First-principles data

Compound; Space group; System; Functional; Remark; Surface energy per unit area [J m⁻²]; observed
CuAl2-type NiTa2; -; (101) surface, 9.4 Å thick; EAM (force field); -; 2.29; -
PdFe; R-3m; (11-20) surface, 8.1 Å film; SevenNet-0 (machine-learned potential); -; 1.94; -
MoRu; P-6m2; (11-20) surface, 9.6 Å film; DFT-PBE; doubtful: it includes the strain energy of another functional's geometry; 2.62; -
Si2N2O; Cmc21; (010) surface, 8.3 Å film; DFT-PBE; -; 2.00; -
Pb2SSe; P2/m; (110) surface, 3.7 Å thick; DFT (LDA); doubtful: it includes the strain energy of another functional's geometry; 0.71; -
AlCoFe2; P4/mmm; (110) surface, 5.8 Å thick; MACE-MPA-0 (machine-learned potential); -; 1.94; -
PdCoGeSi; P2_1; (001) surface, 4.7 Å thick; MACE-MPA-0 (machine-learned potential); -; 0.98; -
GeSc2SeTe3; Imm2; (010) surface, 5.9 Å film; PET-OMat-S (machine-learned potential); -; 0.15; -
LiAg3; I4/mmm; (100) surface, 8.0 Å film; WC; doubtful: it includes the strain energy of another functional's geometry; 1.01; -
rock salt zirconium carbide; -; (001) surface, 18.8 Å thick; DFT-PBEsol; doubtful: it includes the strain energy of another functional's geometry; 1.82; ZrC (Fm-3m): mean surface energy = 0.9 J/m²
C49 titanium disilicide; Cmcm; (001) surface, 8.8 Å thick; revPBE; doubtful: it includes the strain energy of another functional's geometry; 1.47; -
FeMgO2; R-3m; (11-20) surface, 4.4 Å thick; MACE-MPA-0 (machine-learned potential); -; 1.55; -
NiFeTe2; P-3m1; (11-20) surface, 7.8 Å thick; DFT (r2SCAN); doubtful: it includes the strain energy of another functional's geometry; 0.40; -
RhSi (rhodium silicide); P2_1/c; (010) surface, 4.6 Å thick; RPBE; doubtful: it includes the strain energy of another functional's geometry; 1.48; -
InYN2; P4/mmm; (110) surface, 7.2 Å thick; DFT-PBE; doubtful: it includes the strain energy of another functional's geometry; 0.77; -
marcasite-type RuTe2; Pnnm; (100) surface, 5.3 Å film; DFT-PBEsol; doubtful: it includes the strain energy of another functional's geometry; 1.60; -